Calculated properties

At the r2SCAN with HSE06 band edges level, C_Al in ordered In₀.₂₅Al₀.₇₅As (space group #215) (atomically ordered alloy) (remark: such peaks were too low in GaN; this method missed its lab check on levels) shows a PL peak position for radiative hole capture by the 0 charge state of 1.09 eV.